First-principles data

## Pt3S2Te2Se2, sheet
DFT-LDA results
remark: doubtful: it includes the strain energy of another functional's geometry
E_mix (reference: Pt3S2Se4 and Pt3S2Te4 sheets of the same type): 5.484 meV atom⁻¹